Calculated properties

We ran DFT-LDA on Sr2CP2BrI (Cm) and found that its direction-averaged optical dielectric constant is 5.021 and its direction-averaged n(0) is 2.241.
When Ga2SeTeS (Cc, monoclinic) is calculated with GGA-PBEsol (remark: doubtful), the direction-averaged optical dielectric constant is 8.826 and the direction-averaged n(0) is 2.971.
When ordered Rb0.5K0.5Sr0.75Ca0.25P (Fmm2, orthorhombic) is calculated with GGA-PBEsol (remark: doubtful), the direction-averaged optical dielectric constant is 5.778 and the direction-averaged n(0) is 2.404.
When SiC2N4 (Pn-3m, cubic) (at 3 GPa) is calculated with DFT-LDA, the direction-averaged optical dielectric constant is 2.623, the direction-averaged n(0) is 1.619 and the Δn (ne − no) is 0.000.